Relaxed structures from a DFT study of interstitial Li at the Ga core of the 90° Shockley partial in GaP (F-43m)

They can include metastable forms and reference structures, such as a clean host or a free molecule. Learned potentials proposed many of the starting structures, and made any amorphous part.

The defect in the dipole's cell (Ga288LiP288, charge +3), relaxed in r2SCAN:
577
Lattice="18.8726 -18.9398 0.0166 21.1277 18.9398 -0.0294 0 0 15.4207" pbc="T T T"
P 10.556 -9.866 0.018
P 17.274 -9.857 0.007
Ga 19.506 -9.078 0.006
P 19.547 -6.712 0.008
P 26.159 -6.717 0.004
Ga 15.096 -5.951 0.003
Ga 28.375 -5.96 0.024
Ga 8.262 -5.905 0.012
Ga 21.777 -5.92 0.005
P 15.224 -3.558 -0.001
P 21.901 -3.553 0.004
P 28.438 -3.594 0.018
P 8.179 -3.534 0.009
Ga 3.662 -2.764 0.003
Ga 17.584 -2.825 0.001
Ga 24.133 -2.755 -0.004
Li 15.52 -1.143 0.034
P 3.351 -0.399 0.015
P 17.84 -0.414 -0.001
Ga 7.604 0.464 0.049
P 34.08 2.713 -0.002
P 20.338 2.772 0
P 13.828 2.914 0.019
Ga 16.025 3.628 0.019
Ga 22.589 3.567 -0.004
P 22.685 5.925 -0.001
P 29.431 5.86 0.031
P 16.081 5.963 0.015
Ga 11.681 6.742 -0.001
Ga 18.29 6.732 0.004
Ga 24.927 6.701 0.002
Ga 31.676 6.678 -0.003
P 11.671 9.069 -0.002
P 18.3 9.081 0.005
P 24.956 9.068 -0.003
Ga 13.883 9.825 0.033
Ga 20.511 9.871 -0.005
Ga 27.191 9.853 0.007
P 20.467 12.231 -0.012
P 27.163 12.226 -0.011
Ga 16.05 12.949 -0.006
Ga 22.682 13.019 -0.017
Ga 29.417 3.471 0.087
P 13.852 12.167 0.072
Ga 30.659 -2.893 0.224
Ga 13.349 0.64 0.277
P 31.261 -0.6 0.748
Ga 11.156 0.611 1.413
P 33.328 -0.6 1.636
P 11.768 -3.452 1.817
P 16.325 -16.17 1.925
Ga 18.539 -15.369 1.927
P 18.427 -13.012 1.929
P 25.039 -12.968 1.913
Ga 13.91 -12.259 1.936
Ga 20.642 -12.224 1.928
P 13.907 -9.869 1.933
P 20.612 -9.865 1.93
P 27.217 -9.844 1.923
Ga 16.151 -9.079 1.938
Ga 22.825 -9.069 1.93
Ga 29.439 -9.126 1.937
Ga 9.437 -9.045 1.95
P 29.431 -6.797 1.94
P 16.195 -6.699 1.948
P 22.857 -6.712 1.932
P 9.447 -6.643 1.936
Ga 18.45 -5.935 1.942
Ga 25.074 -5.937 1.929
Ga 11.706 -5.847 1.889
P 25.167 -3.576 1.925
P 4.825 -3.535 1.939
Ga 33.75 -2.921 1.93
Ga 20.839 -2.753 1.933
Ga 27.381 -2.823 1.939
P 27.704 -0.463 1.868
P 21.142 -0.398 1.916
Ga 23.416 0.408 1.86
Ga 37.76 0.412 1.873
P 4.07 2.767 1.911
P 17.054 2.774 1.941
P 23.699 2.759 1.914
P 10.56 2.855 1.868
Ga 32.837 3.43 1.927
Ga 25.983 3.521 1.919
Ga 6.225 3.633 1.901
Ga 19.275 3.569 1.94
Ga 12.724 3.704 1.923
P 32.792 5.834 1.916
P 19.366 5.924 1.932
P 26.055 5.894 1.923
P 12.77 6.019 1.94
Ga 14.989 6.733 1.944
Ga 21.588 6.72 1.929
Ga 8.36 6.766 1.892
P 21.615 9.081 1.925
P 28.333 9.059 1.935
Ga 17.194 9.852 1.934
Ga 23.841 9.87 1.923
P 17.151 12.203 1.931
P 23.811 12.237 1.914
Ga 19.348 13.004 1.917
Ga 26.038 13.035 1.919
P 19.236 15.363 1.899
Ga 21.427 16.169 1.892
P 21.124 18.532 1.87
Ga 31.628 -6.051 2.043
P 18.589 -3.566 1.966
Ga 7.051 -2.694 1.968
Ga 14.102 -2.729 1.952
P 14.613 -0.359 2.047
Ga 4.444 0.416 1.956
Ga 16.859 0.425 1.994
Ga 28.311 6.666 1.963
P 14.989 9.069 1.955
P 6.735 -0.33 2.059
P 30.49 2.652 2.065
P 31.586 -3.714 2.174
Ga 29.858 0.364 2.377
P 11.328 -0.366 3.574
P 36.599 -0.414 3.741
Ga 26.599 0.384 3.748
Ga 34.299 0.386 3.705
P 12.811 -6.643 3.845
Ga 10.734 -2.665 3.791
P 3.291 -0.41 3.826
P 24.388 -0.411 3.826
Ga 1.062 0.406 3.817
P 34.051 2.735 3.832
P 13.749 2.784 3.832
P 7.281 2.897 3.832
Ga 22.6 3.56 3.847
Ga 36.298 3.551 3.817
Ga 9.467 3.689 3.799
P 9.466 6.017 3.806
Ga 24.94 6.71 3.849
P 24.976 9.085 3.846
P 20.456 12.215 3.844
P 27.216 12.282 3.84
Ga 22.667 13.006 3.838
P 22.548 15.367 3.823
Ga 18.123 16.17 3.818
P 19.644 -16.175 3.853
Ga 21.842 -15.371 3.856
P 15.066 -13.024 3.858
P 21.741 -13.018 3.856
Ga 17.299 -12.231 3.856
Ga 23.939 -12.217 3.854
P 10.557 -9.875 3.87
P 17.276 -9.864 3.861
P 23.905 -9.87 3.857
Ga 19.507 -9.082 3.86
Ga 26.111 -9.1 3.854
Ga 12.79 -9.041 3.857
P 26.115 -6.765 3.859
P 19.548 -6.719 3.866
Ga 28.336 -6.084 3.866
Ga 15.076 -5.889 3.876
Ga 21.774 -5.921 3.859
Ga 8.329 -5.789 3.867
P 28.328 -3.766 3.853
P 21.896 -3.558 3.861
P 34.84 -3.619 3.874
P 15.182 -3.511 3.896
P 8.349 -3.367 3.863
Ga 3.624 -2.77 3.851
Ga 24.123 -2.768 3.852
Ga 17.474 -2.744 3.88
P 17.834 -0.398 3.935
Ga 20.094 0.41 3.877
P 27.074 2.712 3.872
P 20.355 2.763 3.859
Ga 15.964 3.559 3.867
P 16.05 5.913 3.867
P 22.698 5.924 3.85
P 29.425 5.853 3.916
Ga 18.265 6.701 3.86
Ga 31.677 6.667 3.852
Ga 11.672 6.765 3.863
P 11.666 9.093 3.863
P 18.287 9.056 3.857
Ga 13.888 9.813 3.89
Ga 20.497 9.855 3.852
Ga 27.216 9.89 3.854
P 13.869 12.145 3.927
Ga 16.05 12.964 3.864
Ga 13.501 0.427 3.969
Ga 29.402 3.464 3.984
Ga 30.444 -2.921 4.103
Ga 7.722 0.592 4.062
P 29.875 -0.614 4.646
Ga 9.927 0.596 5.165
P 27.8 -0.607 5.514
P 33.423 -0.466 5.683
Ga 37.716 0.4 5.684
P 10.524 2.831 5.689
Ga 8.363 6.755 5.742
Ga 21.419 16.171 5.746
P 21.102 18.535 5.704
P 16.298 -16.178 5.777
Ga 18.519 -15.378 5.779
P 18.416 -13.018 5.786
P 25.036 -12.972 5.791
Ga 13.944 -12.218 5.788
Ga 20.632 -12.229 5.784
P 20.604 -9.87 5.79
P 13.923 -9.842 5.782
P 27.218 -9.849 5.78
Ga 16.164 -9.065 5.788
Ga 22.817 -9.078 5.785
Ga 29.434 -9.107 5.806
Ga 9.436 -9.047 5.795
P 29.43 -6.774 5.813
P 16.203 -6.696 5.789
P 22.845 -6.723 5.79
P 9.445 -6.647 5.79
Ga 25.061 -5.963 5.79
Ga 18.449 -5.919 5.791
Ga 11.698 -5.832 5.788
P 4.792 -3.566 5.769
P 18.578 -3.556 5.793
P 25.134 -3.611 5.788
P 11.751 -3.434 5.792
Ga 27.344 -2.914 5.765
Ga 20.828 -2.754 5.788
Ga 33.733 -2.831 5.786
Ga 7.002 -2.709 5.762
Ga 14.071 -2.688 5.84
P 6.458 -0.39 5.788
P 21.146 -0.401 5.801
Ga 4.273 0.405 5.779
Ga 23.384 0.417 5.774
P 4.057 2.77 5.768
P 17.029 2.759 5.793
P 23.682 2.766 5.783
Ga 25.949 3.548 5.775
Ga 32.921 3.538 5.8
Ga 6.224 3.627 5.768
Ga 12.723 3.6 5.762
Ga 19.26 3.553 5.783
P 12.754 5.945 5.772
P 19.359 5.913 5.784
P 26.044 5.912 5.784
P 32.842 5.905 5.777
Ga 14.967 6.705 5.795
Ga 21.584 6.707 5.777
Ga 28.297 6.69 5.818
P 14.98 9.048 5.812
P 21.61 9.068 5.777
P 28.327 9.073 5.788
Ga 17.188 9.832 5.785
Ga 23.836 9.854 5.773
P 17.153 12.182 5.781
P 23.799 12.219 5.763
Ga 19.343 13.004 5.768
Ga 26.023 13.012 5.76
P 19.227 15.367 5.751
Ga 31.637 -6.04 5.867
P 31.605 -3.701 5.949
Ga 16.691 0.413 5.852
P 30.686 2.7 5.924
P 14.395 -0.336 5.972
Ga 31.286 0.406 6.228
P 9.763 -0.376 7.365
Ga 10.387 -2.674 7.621
P 24.545 -0.409 7.636
P 36.741 -0.423 7.649
Ga 26.854 0.387 7.584
Ga 34.534 0.371 7.566
Ga 9.482 3.662 7.606
P 19.633 -16.176 7.709
Ga 21.831 -15.369 7.702
P 15.07 -13.014 7.718
P 21.744 -13.012 7.712
Ga 17.3 -12.223 7.717
Ga 23.937 -12.187 7.705
P 10.557 -9.866 7.726
P 17.274 -9.856 7.718
P 23.921 -9.841 7.714
Ga 12.795 -9.054 7.714
Ga 19.503 -9.073 7.716
Ga 26.137 -9.073 7.711
P 12.832 -6.668 7.699
P 19.543 -6.708 7.72
P 26.16 -6.72 7.718
Ga 28.375 -5.96 7.735
Ga 8.256 -5.902 7.712
Ga 15.092 -5.906 7.719
Ga 21.772 -5.916 7.717
P 21.896 -3.551 7.716
P 28.44 -3.594 7.728
P 34.831 -3.646 7.7
P 8.168 -3.534 7.696
P 15.215 -3.541 7.722
Ga 3.636 -2.776 7.701
Ga 17.489 -2.758 7.722
Ga 24.128 -2.755 7.708
P 3.252 -0.42 7.712
P 17.811 -0.407 7.738
Ga 1.011 0.4 7.694
Ga 7.568 0.421 7.658
Ga 20.055 0.407 7.71
P 27.112 2.732 7.676
P 34.079 2.712 7.71
P 7.332 2.788 7.668
P 20.335 2.759 7.714
P 13.815 2.888 7.709
Ga 16.011 3.616 7.715
Ga 22.58 3.562 7.708
Ga 36.303 3.562 7.692
P 22.683 5.92 7.71
P 29.431 5.859 7.741
P 9.461 5.989 7.66
P 16.073 5.953 7.721
Ga 11.673 6.733 7.69
Ga 18.282 6.725 7.712
Ga 24.924 6.698 7.712
Ga 31.676 6.679 7.706
P 11.668 9.063 7.703
P 18.294 9.074 7.715
P 24.953 9.064 7.706
Ga 13.879 9.821 7.739
Ga 27.189 9.85 7.715
Ga 20.505 9.864 7.704
P 20.458 12.223 7.697
P 27.159 12.221 7.694
Ga 16.049 12.947 7.703
Ga 22.671 13.008 7.69
P 22.553 15.37 7.677
Ga 18.122 16.149 7.684
Ga 29.418 3.471 7.797
P 13.851 12.164 7.781
Ga 30.661 -2.893 7.935
Ga 13.395 0.593 7.952
P 31.263 -0.601 8.458
Ga 11.133 0.644 8.94
P 33.33 -0.602 9.348
P 11.742 -3.407 9.522
P 10.569 2.865 9.509
P 16.321 -16.172 9.639
Ga 18.534 -15.369 9.64
P 18.425 -13.012 9.642
P 25.041 -12.981 9.623
Ga 13.91 -12.258 9.646
Ga 20.638 -12.223 9.638
P 13.906 -9.869 9.643
P 20.612 -9.865 9.639
P 27.22 -9.867 9.636
Ga 16.15 -9.075 9.647
Ga 22.824 -9.069 9.641
Ga 29.438 -9.133 9.642
P 29.43 -6.803 9.65
P 22.857 -6.713 9.641
P 9.445 -6.645 9.637
Ga 18.441 -5.92 9.648
Ga 25.074 -5.938 9.641
Ga 11.695 -5.816 9.594
P 4.797 -3.561 9.641
P 25.169 -3.577 9.634
Ga 33.75 -2.923 9.642
Ga 20.821 -2.75 9.64
Ga 27.383 -2.823 9.648
Ga 14.097 -2.713 9.624
P 27.706 -0.464 9.578
P 6.615 -0.411 9.623
P 21.144 -0.398 9.622
Ga 4.327 0.412 9.617
Ga 23.413 0.407 9.57
Ga 37.748 0.41 9.596
P 4.067 2.769 9.614
P 17.036 2.764 9.646
P 23.699 2.758 9.623
Ga 32.837 3.43 9.638
Ga 25.982 3.52 9.629
Ga 6.231 3.622 9.557
Ga 19.26 3.561 9.642
Ga 12.73 3.711 9.598
P 32.792 5.834 9.626
P 19.358 5.917 9.64
P 26.054 5.893 9.633
P 12.766 6.022 9.636
Ga 8.37 6.737 9.592
Ga 14.987 6.734 9.646
Ga 21.581 6.713 9.637
P 21.609 9.074 9.634
P 28.332 9.057 9.643
Ga 17.192 9.85 9.643
Ga 23.835 9.859 9.631
P 17.148 12.201 9.641
P 23.799 12.224 9.622
Ga 19.345 13.001 9.627
Ga 26.024 13.012 9.622
P 19.231 15.36 9.612
Ga 21.421 16.165 9.605
P 21.107 18.528 9.603
Ga 9.437 -9.046 9.655
P 16.192 -6.699 9.654
P 18.569 -3.553 9.654
Ga 7.029 -2.774 9.654
P 14.579 -0.389 9.72
Ga 16.8 0.411 9.682
Ga 28.31 6.665 9.672
P 14.986 9.069 9.663
Ga 31.627 -6.054 9.752
P 30.491 2.652 9.775
P 31.586 -3.717 9.884
Ga 29.86 0.363 10.086
P 11.079 -0.304 11.285
Ga 34.296 0.385 11.42
P 12.807 -6.637 11.544
Ga 10.684 -2.66 11.497
P 24.393 -0.411 11.532
P 36.594 -0.416 11.463
Ga 1.062 0.405 11.542
Ga 26.602 0.384 11.457
P 34.05 2.735 11.544
P 13.724 2.8 11.533
P 7.312 2.91 11.534
Ga 9.54 3.631 11.46
Ga 36.296 3.55 11.53
P 9.468 5.969 11.521
P 27.206 12.27 11.548
Ga 22.667 13.003 11.548
P 22.55 15.365 11.535
Ga 18.122 16.168 11.531
P 19.65 -16.175 11.565
Ga 21.845 -15.368 11.563
P 15.066 -13.025 11.568
P 21.742 -13.017 11.566
Ga 17.297 -12.232 11.568
Ga 23.94 -12.222 11.56
P 10.556 -9.874 11.578
P 17.275 -9.866 11.569
P 23.908 -9.875 11.566
Ga 19.506 -9.084 11.567
Ga 26.115 -9.11 11.562
Ga 12.787 -9.039 11.561
P 26.117 -6.773 11.568
P 19.55 -6.722 11.565
Ga 28.336 -6.088 11.575
Ga 15.074 -5.888 11.576
Ga 21.775 -5.922 11.567
Ga 8.322 -5.826 11.568
P 28.329 -3.769 11.563
P 21.899 -3.56 11.56
P 34.839 -3.622 11.586
P 15.173 -3.51 11.585
P 8.33 -3.405 11.557
Ga 3.629 -2.782 11.562
Ga 24.125 -2.768 11.557
Ga 17.468 -2.747 11.574
P 3.303 -0.416 11.553
P 17.825 -0.398 11.617
Ga 20.091 0.411 11.573
Ga 13.416 0.45 11.557
Ga 7.228 0.628 11.555
P 27.075 2.712 11.581
P 20.35 2.763 11.563
Ga 15.957 3.563 11.56
Ga 22.597 3.559 11.554
P 16.043 5.917 11.575
P 22.695 5.922 11.559
P 29.425 5.853 11.626
Ga 18.263 6.701 11.566
Ga 24.937 6.707 11.559
Ga 31.677 6.667 11.562
Ga 11.671 6.755 11.562
P 11.66 9.083 11.571
P 18.285 9.055 11.567
P 24.972 9.081 11.556
Ga 13.885 9.807 11.598
Ga 20.497 9.854 11.562
Ga 27.212 9.88 11.564
P 13.866 12.141 11.638
P 20.455 12.215 11.555
Ga 16.048 12.962 11.575
Ga 29.402 3.464 11.694
Ga 30.444 -2.923 11.813
P 29.876 -0.615 12.356
P 27.801 -0.607 13.223
Ga 10.48 0.636 13.298
P 33.419 -0.467 13.396
Ga 37.723 0.402 13.4
P 21.117 18.537 13.429
P 16.302 -16.177 13.488
Ga 18.525 -15.378 13.491
P 18.417 -13.019 13.497
P 25.045 -12.973 13.497
Ga 13.944 -12.221 13.496
Ga 20.633 -12.231 13.496
P 20.605 -9.871 13.497
P 27.223 -9.859 13.489
P 13.922 -9.844 13.486
Ga 9.436 -9.052 13.506
Ga 16.164 -9.072 13.495
Ga 22.817 -9.079 13.492
Ga 29.436 -9.11 13.518
P 29.429 -6.778 13.524
P 9.441 -6.652 13.502
P 16.207 -6.7 13.488
P 22.846 -6.724 13.496
Ga 25.062 -5.963 13.496
Ga 18.459 -5.937 13.492
Ga 11.695 -5.847 13.486
P 4.807 -3.559 13.484
P 18.601 -3.574 13.47
P 25.134 -3.611 13.494
P 11.734 -3.44 13.486
Ga 27.344 -2.915 13.474
Ga 7.039 -2.767 13.468
Ga 20.848 -2.758 13.49
Ga 33.731 -2.832 13.497
Ga 14.045 -2.7 13.504
P 6.618 -0.399 13.513
P 21.153 -0.404 13.494
Ga 4.335 0.418 13.478
Ga 23.392 0.418 13.478
Ga 16.702 0.451 13.499
P 4.077 2.774 13.474
P 17.024 2.783 13.499
P 23.683 2.767 13.49
P 10.556 2.919 13.454
Ga 25.95 3.548 13.484
Ga 32.92 3.538 13.51
Ga 6.24 3.632 13.509
Ga 19.266 3.561 13.485
Ga 12.787 3.652 13.488
P 19.359 5.919 13.493
P 26.043 5.913 13.494
P 32.841 5.906 13.487
P 12.762 5.98 13.488
Ga 8.375 6.742 13.457
Ga 14.982 6.72 13.508
Ga 21.586 6.71 13.486
Ga 28.297 6.689 13.528
P 14.984 9.059 13.524
P 21.613 9.072 13.487
P 28.326 9.072 13.5
Ga 17.193 9.838 13.495
Ga 23.84 9.857 13.484
P 17.156 12.187 13.492
P 23.804 12.224 13.475
Ga 19.348 13.008 13.48
Ga 26.031 13.012 13.473
P 19.233 15.37 13.463
Ga 21.427 16.173 13.461
Ga 31.636 -6.042 13.578
P 14.306 -0.29 13.615
P 30.685 2.7 13.635
P 31.604 -3.703 13.66
Ga 31.283 0.406 13.94
P 9.795 -0.415 15.239
P 24.545 -0.409 15.345
Ga 26.855 0.387 15.293
Ga 34.533 0.372 15.275
P 19.647 -16.176 15.415
Ga 21.844 -15.373 15.424
P 15.07 -13.014 15.427
P 21.75 -13.014 15.42
Ga 17.301 -12.224 15.427
Ga 23.94 -12.185 15.42
P 23.922 -9.839 15.419
Ga 12.797 -9.067 15.42
Ga 26.136 -9.069 15.416
P 12.831 -6.679 15.401
P 34.833 -3.645 15.411
Ga 10.417 -2.738 15.357
P 36.739 -0.423 15.358
Ga 1.072 0.404 15.399
Ga 20.105 0.424 15.408
P 27.112 2.732 15.386
P 7.343 2.815 15.409
Ga 36.304 3.563 15.401
Ga 9.494 3.684 15.408
P 9.467 6.005 15.39
P 22.573 15.382 15.388
Ga 18.123 16.15 15.394
